DFT results

Compound & Space group & System & Method & Distance between the Al-O neighbours that the load stretches most (at 17.5% shear strain) [Å] & Distance between the Al-O neighbours that the load stretches most (at 21% shear strain) [Å] \\
\hline
MgAl2O4 & Fd-3m & spinel-type structure, shear on the (111) plane in the [-1-12] direction, remaining stresses relaxed to zero & DFT (r2SCAN) & 2.080 & 2.137 \\